Within r2SCAN+SOC, intermetallic Fe<sub>2</sub>Pt<sub>8</sub>Al in C2/m is found to have a magnetocrystalline anisotropy coefficient of 2.58 MJ/m³, an E<sub>MCA</sub> of 1.3 meV per magnetic atom, an anisotropy field B<sub>a</sub> of 11 T, a magnetic hardness parameter √(K/(μ₀M_s²)) of 2.96 and an upper limit of the energy product of 74 kJ/m³. silver chromium telluride (AgCrTe<sub>2</sub>) in R3m was studied in r2SCAN+SOC, where its magnetocrystalline anisotropy coefficient equals 0.13 MJ/m³ and its E<sub>MCA</sub> equals 0.084 meV per magnetic atom. PtNiMn2N in P4/mmm was studied in r2SCAN+SOC, where its magnetocrystalline anisotropy coefficient equals 2.47 MJ/m³ and its E<sub>MCA</sub> equals 0.46 meV per magnetic atom. orthorhombic MnNiSi was studied in r2SCAN+SOC, where its magnetocrystalline anisotropy coefficient equals 0.033 MJ/m³, its E<sub>MCA</sub> equals 0.0074 meV per magnetic atom, its anisotropy field B<sub>a</sub> equals 0.084 T, its magnetic hardness parameter √(K/(μ₀M_s²)) equals 0.21 and its upper limit of the energy product equals 61 kJ/m³.